DFT (PBEsol) run on W on Mo's site in a stack of monoclinic HfO2(010) between Mo(110) electrodes with 5.6 more O per nm², interface 1, electrode-side interfacial plane, coordination 9 Mo + 2 O, 9.4×10^13 cm^-2 (remark: one site in one model) finished: Q_Bader(W) = 0.45 e